[GGA-PBEsol] rutile SnO2 (P42/mnm), +1% biaxial strain in the (001) plane: mean electron mass = 0.16 electron masses [measured: unstrained SnO2 (rutile, P42/mnm): electron mass = 0.24 m_e]
[PBE+D3(BJ)] MgSn₃O₄ (P4mm): mean electron mass = 0.43 electron masses
[LDA] InGaS₂ (P3̄m1), on the lattice of InGaSe2 (remark: doubtful: the gap is so narrow that the bands may be inverted): mean electron mass = 0.12 electron masses
[GGA-PBE] YGaO₃ (C2/m): mean electron mass = 0.39 electron masses
[GGA-PBEsol] GdGa₂AlO₆ (Cm): mean electron mass = 0.34 electron masses
[GGA-PBEsol] YInGa₂O₆ (P3̄m1): mean electron mass = 0.29 electron masses
[GGA-PBE] NaLiH₂ (P4/mmm), +2% biaxial strain in the (001) plane: mean electron mass = 0.47 electron masses
[GGA-PBE] BaAl2HfO6 (P4/mmm), at 7.5 GPa: mean electron mass = 0.53 electron masses
[MS2] lanthanum scandium oxide (LaScO₃) (R3̄c), on the lattice of LaLuO3: mean electron mass = 1.18 electron masses
[GGA-PBE] hexagonal InGaO₃ (P6₃/mmc), at 1.5 GPa: mean electron mass = 0.19 electron masses
[PBEsol+U] GeSi3O8 (P2/m): mean electron mass = 0.46 electron masses
[GGA-PBEsol] Y₂In₃GaN₆ (Cm): mean electron mass = 0.22 electron masses